Task: estimate the r2SCAN+U result for K2NaNi3O6 (C2/m).
Answer: net magnetic moment 0.00 μB per atom

Task: estimate the r2SCAN+D4 result for UOI (P4/nmm).
Answer: net magnetic moment 0.00 μB per atom

Q: What does r2SCAN+U give for K3U4O12 (R-3m) (remark: the magnetic order is undecided)?
A: The net magnetic moment is 0.16 μB per atom.

Task: estimate the GGA-PBE result for RbTlS (P21/m).
Answer: net magnetic moment 0.00 μB per atom

Task: estimate the r²SCAN result for Sr4Ca5Al8 (P-6m2).
Answer: net magnetic moment 0.02 μB per atom

Q: What does r2SCAN+rVV10 give for NaCuSiS3 (Cc)?
A: The net magnetic moment is 0.00 μB per atom.

Task: estimate the r2SCAN+rVV10 result for NaLiMn2N2 (P4mm).
Answer: net magnetic moment 0.00 μB per atom

Q: What does HSE give for AgNO3 (silver(I) nitrate) (R-3c)?
A: The net magnetic moment is 0.00 μB per atom.

Task: estimate the GGA-PBE result for FeVO2F4 (Pc).
Answer: net magnetic moment 0.00 μB per atom

Q: What does r²SCAN give for BaTeF6 (R-3m)?
A: The net magnetic moment is 0.00 μB per atom.

Q: What does r²SCAN give for ordered Li3Sb0.5As0.5 (I4_1/amd)?
A: The net magnetic moment is 0.00 μB per atom.

Q: What does r2SCAN+U give for V2F5 (P-1)?
A: The net magnetic moment is 0.71 μB per atom.

Q: What does r²SCAN give for RbOCN (rubidium cyanate) (R3m)?
A: The net magnetic moment is 0.00 μB per atom.

Q: What does r2SCAN+rVV10 give for CsBaAsP6 (P2_1/m)?
A: The net magnetic moment is 0.00 μB per atom.

Q: What does r2SCAN+rVV10 give for AlHSe (C2/m)?
A: The net magnetic moment is 0.00 μB per atom.

Task: estimate the r2SCAN+rVV10 result for α-uranium oxide tetrafluoride.
Answer: net magnetic moment 0.00 μB per atom